Al,H-codoped polar orthorhombic ZrO2 (Pca2₁) with Al on 3.12% of cation sites and H on 1.56% of anion sites, no applied stress, random alloy modelled by one Zr31AlO63H SQS, single-domain, axis convention: 1 the longest axis, 3 parallel to P on the fluorite-referenced branch | HSE06 (remark: not checked against measurements) | piezoelectric constant e33 -1.57 C/m² | piezoelectric constant e31 -2.07 C/m² | piezoelectric constant e32 -1.80 C/m² | piezoelectric constant e15 -0.36 C/m² | piezoelectric constant e24 0.66 C/m²
vacancy-compensated Na-doped Pca2₁ Hf0.5Zr0.5O2, Na on 6.25% of cation sites and vacancies on 4.69% of O sites, no applied stress, random alloy modelled by one Hf15Zr15Na2O61 SQS, single-domain, axis convention: 1 the longest axis, 3 parallel to P on the fluorite-referenced branch | r2SCAN+rVV10 (remark: not checked against measurements) | piezoelectric constant e33 -0.56 C/m² | piezoelectric constant e31 1.24 C/m² | piezoelectric constant e32 -1.56 C/m² | piezoelectric constant e15 0.26 C/m² | piezoelectric constant e24 0.72 C/m²
ZrO2:Ce in the polar orthorhombic phase at 12.5% cation substitution, the dopants filling adjacent (100) cation planes in turn, no applied stress, Zr28Ce4O64 model cell, single-domain crystal, axis convention: 1 the longest axis, 3 parallel to P on the fluorite-referenced branch | PBEsol (remark: not checked against measurements) | piezoelectric constant e33 -2.00 C/m² | piezoelectric constant e31 -1.48 C/m² | piezoelectric constant e32 -1.97 C/m² | piezoelectric constant e15 -0.20 C/m² | piezoelectric constant e24 0.77 C/m²
polar Pca2₁ phase of Hf0.5Zr0.5O2 with 6.25 cat.% Mg and 6.25 cat.% W, no applied stress, random alloy modelled by one Hf14Zr14Mg2W2O64 SQS, single-domain, axis convention: 1 the longest axis, 3 parallel to P on the fluorite-referenced branch | r²SCAN (remark: not checked against measurements) | piezoelectric constant e33 -1.57 C/m² | piezoelectric constant e31 -2.62 C/m² | piezoelectric constant e32 -1.73 C/m² | piezoelectric constant e15 -0.43 C/m² | piezoelectric constant e24 0.65 C/m²